Simulation summary

r²SCAN run on CePa4O10 (space group I4/mmm) finished: states at the Fermi level = 0.63 per eV per atom
r²SCAN+U run on GdYb2VO6 (space group C2/m) finished: states at the Fermi level = 1.05 per eV per atom
r²SCAN run on Ni8Sn2Sb (space group Immm) finished: states at the Fermi level = 0.61 per eV per atom
r²SCAN run on TiTaW3 (space group Cm) finished: states at the Fermi level = 0.76 per eV per atom